DFT results

(001)-oriented fcc NiH surface, thickness t = 7.4 Å by WC (remark: doubtful) → mean density of states in a window of roughly ±0.2 eV centred on E<sub>F</sub> 0.532 states/eV per atom
(110)-oriented Hf<sub>2</sub>TaNbC<sub>4</sub> surface (space group P4/mmm, No. 123), thickness t = 9.1 Å by RPBE (remark: doubtful) → mean density of states in a window of roughly ±0.2 eV centred on E<sub>F</sub> 0.180 states/eV per atom
hcp Co (space group P63/mmc), (10-10) surface, 6.5 Å film by GGA-PBE → mean density of states in a window of roughly ±0.2 eV centred on E<sub>F</sub> 0.994 states/eV per atom, electron spin polarization in an energy window around E<sub>F</sub> -71.44 %, max. atomic spin moment m<sub>s</sub> 1.844 μB
(10-10)-oriented Zr<sub>2</sub>AlN surface (space group P6<sub>3</sub>/mmc, No. 194), thickness t = 5.6 Å by r²SCAN → mean density of states in a window of roughly ±0.2 eV centred on E<sub>F</sub> 0.678 states/eV per atom